Simulation summary

Hf0.5Zr0.5O2, tetragonal, S.G. P42/nmc, 9.38% of cation sites occupied by Ce, unstressed, disorder represented by a single Zr15Hf14Ce3O64 quasirandom cell by LDA (remark: the same calculation in r2SCAN+rVV10 missed its lab check; functionals disagree widely) -> mean static permittivity (at fixed strain) 41.3, lowest principal static permittivity (at fixed strain) 23.8, middle principal static permittivity (at fixed strain) 42.1, highest principal static permittivity (at fixed strain) 57.9
tetragonal ZrO2 (P42/nmc) whose O sites are 1.56% vacant, uncompensated, lattice-matched to the (001) plane of the polar phase at 0% biaxial strain, in its own lowest-energy orientation, Zr32O63 supercell by r²SCAN (remark: the same calculation in r2SCAN+rVV10 missed its lab check) -> mean static permittivity (at fixed strain) 59.0, static permittivity normal to the film (at fixed strain, with its fourfold axis in the film's plane) 80.3, lowest principal static permittivity (at fixed strain) 17.9, middle principal static permittivity (at fixed strain) 77.7, highest principal static permittivity (at fixed strain) 81.4
monoclinic Hf0.5Zr0.5O2, space group P21/c, with C substituted on 3.12% of the cation sublattice, unstressed, disorder represented by a single Zr16Hf15CO64 quasirandom cell by GGA-PBEsol -> mean static permittivity (at fixed strain) 18.7, lowest principal static permittivity (at fixed strain) 15.9, middle principal static permittivity (at fixed strain) 19.5, highest principal static permittivity (at fixed strain) 20.7
tetragonal (P42/nmc) HfO2 with Sc on 3.12% of the cation sites and Ta on 3.12% of the cation sites, stress-free, one quasi-random Hf30ScTaO64 cell by GGA-PBEsol (remark: the same calculation in r2SCAN+rVV10 missed its lab check; the cell is held, and may deform if free; linear only in small fields; functionals disagree widely) -> mean static permittivity (at fixed strain) 96.1, lowest principal static permittivity (at fixed strain) 18.8, middle principal static permittivity (at fixed strain) 121.5, highest principal static permittivity (at fixed strain) 148.1
Zr-alloyed anatase TiO2 with 4 Zr on the Ti sublattice per 8 formula units, single SQS, zero stress, space group P21, ideal anatase axes with a ≤ b, single domain at 0 K and constant strain by LDA (remark: the same calculation in r2SCAN+rVV10 missed its lab check; functionals disagree on how polar it is) -> mean static permittivity 68.0, static permittivity along a 92.3, static permittivity along b 92.3, static permittivity along c 19.6
ZrO2 (T phase, P42/nmc symmetry), epitaxially strained to the (001) plane of the polar phase at +2% biaxial strain, in its own lowest-energy orientation by LDA (remark: the same calculation in r2SCAN+rVV10 missed its lab check; the tetragonal cell is distorted, and is tetragonal only on average) -> mean static permittivity (at fixed strain) 18.2, static permittivity normal to the film (at fixed strain, with its fourfold axis in the film's plane) 19.7, lowest principal static permittivity (at fixed strain) 14.8, middle principal static permittivity (at fixed strain) 19.5, highest principal static permittivity (at fixed strain) 20.2
tetragonal (P42/nmc) ZrO2 with Mg on 3.12% of the cation sites and compensating vacancies on 1.56% of the O sites, clamped to the polar phase's (001) plane at 0% biaxial strain, in its own lowest orientation, one quasi-random Zr31MgO63 cell by LDA (remark: the same calculation in r2SCAN+rVV10 missed its lab check) -> mean static permittivity (at fixed strain) 44.8, static permittivity normal to the film (at fixed strain, with its fourfold axis in the film's plane) 57.2, lowest principal static permittivity (at fixed strain) 20.3, middle principal static permittivity (at fixed strain) 54.6, highest principal static permittivity (at fixed strain) 59.6
monoclinic (P21/c) HfO2 with Mn on 9.38% of the cation sites and compensating vacancies on 4.69% of the O sites, stress-free, one quasi-random Hf29Mn3O61 cell by r2SCAN+rVV10 -> mean static permittivity (at fixed strain) 16.6, lowest principal static permittivity (at fixed strain) 14.7, middle principal static permittivity (at fixed strain) 17.3, highest principal static permittivity (at fixed strain) 17.9
perovskite-phase SrTiO3 with Hf occupying 1 of the Ti sites in 4 formula units, (001) film, +2% biaxial strain, space group P1, pseudocubic axes with a ≤ b, single domain, T = 0 K, constant strain by r2SCAN+rVV10 with PBEsol's Born charges and ε∞ (remark: this method missed its lab check; for one orientation of the dopants; the cell is polar, so this may be a frozen ferroelectric's response; omits the quantum motion that keeps real SrTiO3 non-polar) -> mean static permittivity 71.0, static permittivity normal to the film 99.6, static permittivity along a 55.2, static permittivity along b 58.3, static permittivity along c 99.6
Ba-substituted m-phase HfO2 (P21/c) with a Ba cation fraction of 3.12% and a compensating O-vacancy fraction of 1.56%, εxx = εyy = +3% referred to the polar phase's (001) plane, this phase's own lowest-energy orientation, one SQS realization, Hf31BaO63 by LDA (remark: not checked against measurements) -> mean static permittivity (at fixed strain) 18.1, static permittivity normal to the film (at fixed strain, with its long axis in the film's plane and its twofold axis in the film's plane) 19.7, mean optical permittivity 4.94, lowest principal static permittivity (at fixed strain) 15.4, middle principal static permittivity (at fixed strain) 18.9, highest principal static permittivity (at fixed strain) 19.8
polar orthorhombic (Pca21) HfO2 with Ca on 6.25% of the cation sites and compensating vacancies on 3.12% of the O sites, unstressed, disorder represented by a single Hf30Ca2O62 quasirandom cell by LDA -> mean static permittivity (at fixed strain) 20.9, static permittivity along the long axis a (at fixed strain) 18.8, static permittivity along b (at fixed strain) 21.9, static permittivity along the polar axis c (at fixed strain) 21.8
tetragonal (P42/nmc) Hf0.5Zr0.5O2 with Ca on 3.12% of the cation sites and compensating vacancies on 1.56% of the O sites, clamped to the polar phase's (001) plane at -3% biaxial strain, in its own lowest orientation, one quasi-random Zr16Hf15CaO63 cell by LDA (remark: the same calculation in r2SCAN+rVV10 missed its lab check) -> mean static permittivity (at fixed strain) 35.4, static permittivity normal to the film (at fixed strain, with its fourfold axis along the film's normal) 19.9, lowest principal static permittivity (at fixed strain) 19.9, middle principal static permittivity (at fixed strain) 38.5, highest principal static permittivity (at fixed strain) 47.7